DFT results

With RPBE ΔSCF on r²SCAN+rVV10 geometries, we obtain for an N atom (bonded to O and Co, and to Ir of the surface) of intact adsorbed Co(CO)3(NO) on (2×2) phase of fcc-site O on Ir(111) at 1/4 ML coverage (coverage 0.98 per nm²) (remark: its lab check passed, but had no case like this; partly dissociated, with a bond stretched by over 18%; at best metastable, as a reacted form is lower) a N 1s core-level binding energy relative to EF (calibrated against one experimental peak) of 399.80 eV.